Calculated properties

Task: estimate the PBEsol result for Cs2SiS3 in C2/m (uniaxial [010] strain of -1.5%).
Answer: static ε_r 8.1

Task: estimate the PBEsol result for SnSi4O9 in C2 (lattice fixed to that of SnGe4O9).
Answer: static ε_r 16.7